Simulation summary

| Formula | Symmetry | System | Method | Remark | Result |
|---|---|---|---|---|---|
| InSbSe | Cm | - | r2SCAN and r2SCAN+rVV10 | - | refractive index for light polarized at θ = 14° from z and φ = 180° from x 3.183; refractive index for light polarized along the b axis 3.511; refractive index for light polarized at θ = 76° from z and φ = 0° from x 3.692 |
| Ag3ZrF7 | Cm, no. 8 | electrons | r2SCAN + spin-orbit coupling | - | Seebeck coefficient α for a doping density of 1e+18/cm³ at 300 K -448 uV/K; Seebeck coefficient α for a doping density of 1e+19/cm³ at 300 K -254 uV/K; Seebeck coefficient α for a doping density of 1e+20/cm³ at 300 K -93 uV/K; Seebeck coefficient α for a doping density of 1e+21/cm³ at 300 K -22 uV/K |
| SrCl2·2H2O | C2/c, no. 15 | holes | r2SCAN + spin-orbit coupling | - | Seebeck coefficient α for a doping density of 1e+18/cm³ at 600 K 734 uV/K; Seebeck coefficient α for a doping density of 1e+19/cm³ at 600 K 536 uV/K; Seebeck coefficient α for a doping density of 1e+20/cm³ at 600 K 338 uV/K; Seebeck coefficient α for a doping density of 1e+21/cm³ at 600 K 149 uV/K |
| SrGaH5 | Pnma, no. 62 | - | r²SCAN | without LO-TO splitting | top zone-centre optical mode 1930 1/cm |
| Na2WO4 | Fd-3m, no. 227 | - | r²SCAN | - | one-dimensional r.m.s. amplitude of vibration of sodium atoms at 298 K 0.108 angstrom; one-dimensional r.m.s. amplitude of vibration of tungsten atoms at 298 K 0.079 angstrom; one-dimensional r.m.s. amplitude of vibration of oxygen atoms at 298 K 0.102 angstrom |
| Ca4SbPO | I4mm, no. 107 | - | r²SCAN | - | formation energy -1.9 eV per atom |
| PrInO3 perovskite | - | 600 K | r²SCAN | - | 100 × F_cubic/F_harmonic at classical thermal displacements 23; four-phonon share of heat-carrying phonon scattering in per cent 21; percentage contribution of tunneling to thermal conductivity 30 |
| La3TiO6 | Cmc21, no. 36 | - | r2SCAN+U | - | total magnetic moment per atom 0.1 μB/atom |
| BaB4Se7 | Pmn21, no. 31 | 300 K | r²SCAN | - | 50% quantile of the κL-weighted phonon frequency distribution 44 1/cm; 90% quantile of the κL-weighted phonon frequency distribution 183 1/cm |
| NiAs-type AlP | P63/mmc, no. 194 | - | r²SCAN | - | average volume per atom 16 Å³/atom |
| GaIrS3 | P21/m, no. 11 | - | r2SCAN+rVV10 | - | maximum phonon frequency 435 1/cm; highest LO phonon frequency at Γ 435 1/cm; average phonon frequency ⟨ω⟩ 244 1/cm; Debye temperature from the first moment of the phonon density of states 467 K; maximum phonon gap width Δω_max 44 1/cm; zero-point energy 45.3 meV per atom |
| CaAl2Si6O16 | P1 | - | r²SCAN | signs depend on the cell's orientation | ionic part of the EO coefficient r22 -0.84 pm/V; ionic part of the EO coefficient r31 -0.68 pm/V; ionic part of the EO coefficient r32 -0.53 pm/V; ionic part of the EO coefficient r13 0.36 pm/V; ionic part of the EO coefficient r41 0.20 pm/V; ionic part of the EO coefficient r51 0.15 pm/V |
| SrAc2H4S2 | I4/mmm, no. 139 | - | r²SCAN | without LO-TO splitting | top zone-centre optical mode 1039 1/cm |
| Na2MgGeO4 | Pc, no. 7 | electrons | r2SCAN + spin-orbit coupling | - | Seebeck coefficient α for a doping density of 1e+18/cm³ at 900 K -524 uV/K; Seebeck coefficient α for a doping density of 1e+19/cm³ at 900 K -327 uV/K; Seebeck coefficient α for a doping density of 1e+20/cm³ at 900 K -147 uV/K |
| PbO | Pmn21, no. 31 | - | r2SCAN+rVV10 and r2SCAN | - | Frohlich coupling strength for holes 2.72; binding energy E_pol of a hole polaron 132 meV; polaron-renormalized hole effective mass 3.2 m₀; effective longitudinal optical phonon frequency 46 meV |
| CaZnNiF6 | P42nm, no. 102 | - | r2SCAN+U | - | centroid of the Ca-projected phonon DOS 244 1/cm; centroid of the Zn-projected phonon DOS 186 1/cm; centroid of the Ni-projected phonon DOS 228 1/cm; centroid of the F-projected phonon DOS 282 1/cm |